First-principles data

Q: What does r2SCAN give for O on As's site at the perfect screw dislocation in GaAs (F-43m) (Burgers vector 1/2⟨110⟩, line along ⟨110⟩, core structure: glide set, reconstructed with a double period, one defect per 16.0 Å of line) (remark: not checked against measurements)?
A: The (+1/-1) transition level above the bulk valence band maximum for the defect at the dislocation core is 0.25 eV and the ε(+1/-1) − E<sub>VBM</sub> in the bulk is 0.72 eV.

Task: estimate the HSE06 on r2SCAN geometries result for a Ga atom (neighbours O at 1.83, 1.90 and 1.95 Å; H at 1.54 Å; nearest metal Ga at 2.71 Å; 1.54 Å from the defect) at interstitial H (charge -1; as H on metal; nearest metals Ga at 1.5 Å, Ga at 2.7 Å, Ga at 2.8 Å, Ga at 3.2 Å and Zn at 3.3 Å) in amorphous InGaZnO4 of low density (5.53 g/cm³) (remark: such values missed their lab check; a learned potential made the glass; usually not the lowest form at this charge; includes a lasting rearrangement of the glass).
Answer: ⁷¹Ga QCC (C_Q) 33.7 MHz and EFG tensor asymmetry 0.70

Task: estimate the LDA result for an antiparallel bilayer of MgBr2 on ZrSe2 sliding from AbC AcB to AbC BaC stacking (sites lettered from the bottom, anions in capitals, strained to a common lattice) (remark: not checked against measurements).
Answer: lattice constant a 3.726 Å, change in electrostatic potential difference across the slab (vacuum above minus vacuum below) -91.0 mV, 2D ferroelectric polarization (half the magnitude of the out-of-plane dipole change per area on switching) 0.403 pC/m, interlayer sliding energy barrier E<sub>b</sub> from AbC AcB stacking order 19.30 meV per unit cell, sliding energy barrier per unit area, starting from AbC AcB stacking 1.605 meV/Å^2 and interlayer sliding energy barrier E<sub>b</sub> from AbC BaC stacking order 5.56 meV per unit cell

Q: What does HISS give for a Mn-on-Al substitution (Mn<sub>Al</sub>) in rhombohedral lanthanum aluminate (R-3c) (spin state with total moment 4 μB for defect charge 0 and 5 μB for defect charge -1) (remark: such values missed their lab check)?
A: The emission FWHM at 0 K for hole capture in charge state -1 is 0.58 eV.